First-principles data

| crystal | case | functional | remark | log10 θ_eq of the intact molecule at 250 °C, neglecting reactions |
|---|---|---|---|---|
| amorphous SiO2 with 4.1 OH per nm², carrying the product of O-H* + RuCpEt(CO)2 → O-Ru(C5H5)(CO)2* + C2H6 | H2 adsorbed, 1.45 nm² cell, gas at 10 Pa | transition-state theory on rev-vdW-DF2//r²SCAN+rVV10 | not checked against measurements; one patch of a glass that a learned potential made; the precursor's own reaction is doubtful; the slab has a lower form | -8.1 |
| bare W(110) | tetrakis(dimethylamido)hafnium adsorbed on a full inhibitor layer of pyrrole (bound by pyrrole → C4H4N* + ½ H2; 4.7 per nm²), 1.48 nm² cell, gas at 10 Pa | transition-state theory on r²SCAN+rVV10 | not checked against measurements; with estimated vibrations | -5.3 |
| bare Ru(0001) | tricarbonyl(trimethylenemethane)ruthenium adsorbed on a full inhibitor layer of thiophene (bound by thiophene → C4H4S*; 2.5 per nm²), 1.57 nm² cell, gas at 10 Pa | transition-state theory on r²SCAN+rVV10 | not checked against measurements; with estimated vibrations | -6.2 |
| β-Si3N4(0001) with 6.0 OH/nm² and 6.0 NH/nm² | dicarbonyl(methylcyclopentadienyl)(nitrosyl)molybdenum adsorbed, 1.50 nm² cell, gas at 10 Pa | transition-state theory on r²SCAN+rVV10 | not checked against measurements; the slab has a lower form | -6.8 |